First-principles data

Compound & Symmetry & Case & Theory & Remark & Result \\
\hline
In$_2$Al$_2$PAs$_3$ & P$\bar{4}$m2 & - & DFT-PBEsol & - & calculated widest gap in the density of states around E$_F$ 0.842 eV; calculated E$_{LUMO}$ − E$_{HOMO}$ 0.842 eV \\
Nb$_4$CrN$_5$ (100) surface & I4/m & 10.3 Å thick layer & DFT-PBEsol & - & DOS within ~0.2 eV of E$_F$ 0.451 states/eV per atom; near-E$_F$ spin polarization 13.62 %; largest atomic spin magnetic moment 2.364 μB \\
SrFe$_2$P$_4$ & I4/mmm & phosphorus-site arsenic, on 1 of 16 sublattice sites & SG4 & doubtful: it includes the strain energy of another functional's geometry & substitution energy 0.77 eV \\
Sr$_2$TiO$_3$F$_2$ (100) surface & P4/nmm & 3.8 Å thick layer & DFT-HSE06 & - & γ$_{surf}$ 0.49 J m-2 \\